Calculated properties

| crystal | symmetry | system | functional | remark | result | measured |
|---|---|---|---|---|---|---|
| SnGe3W4O16 | R3, #146 | - | r2SCAN | - | modulus of rigidity 15 GPa; elastic modulus (E) 33 GPa | - |
| CrSi (chromium monosilicide) | P4/nmm, #129 | - | PBEsol | - | crystal density 5.78 g/cm³; energy relative to competing phases 82 meV/atom; electronic DOS g(EF) 0.37 per eV per atom | CrSi (cubic, P213): density = 5.43 g/cm³ (theoretical density) |
| CoSn-type PtTl(10-13) | - | - | r2SCAN | - | vacuum work function 4.24 eV | - |
| KBaSrYTi4O12 | Pmm2 | - | r2SCAN | - | self-trapped electron level depth 0.51 eV; electron self-trapping energy 0.01 eV; Ti-centered electron polaron level depth 0.51 eV | - |
| ZrSi3S8 | P21/c | - | r2SCAN+rVV10 | - | net spin moment 0.00 μB/atom | - |
| AgHg(001) | P4/nmm, #129 | slab: large | RPBE | relaxed again to a c axis 7% longer than its try's | E_ads(S) from RPBE 0.55 eV | - |
| Hf3MnCu3Be2 | P-62m, #189 | - | PBEsol | - | crystal density 10.51 g/cm³; energy relative to competing phases 171 meV/atom; electronic DOS g(EF) 0.91 per eV per atom | - |
| Lu8Si4O19(O2) | P1 | - | r2SCAN | - | E_form -3.47 eV/atom | - |
| Cu2GaAlSe2S2 | C2, #5 | - | r2SCAN | - | average volume per atom 20.0 Å³ per atom | - |
| Hf9Si8N16 | P31m, #157 | - | r2SCAN | - | average volume per atom 12.5 Å³ per atom | - |
| NaBa4AgAs2Te2 | Pmmn | - | r2SCAN+rVV10 | - | E_form -1.42 eV/atom | - |
| Ra7H12Cl2 | P-6, #174 | - | r2SCAN | - | B0 30 GPa | - |
| GeSi11C12 | P3m1, #156 | - | HSE06+D3 | - | average volume per atom 10.2 Å³ per atom | - |
| Na10H(CH3)(CN2)4 | P-1 | - | r2SCAN+rVV10 | - | average volume per atom 12.1 Å³ per atom | - |
| CdIn2SnP4 | I-4, #82 | - | r2SCAN+rVV10 | - | average volume per atom 25.3 Å³ per atom | - |
| KNaSr3Ir8Si8 | I4mm | - | r2SCAN | - | modulus of rigidity 51 GPa; elastic modulus (E) 122 GPa | - |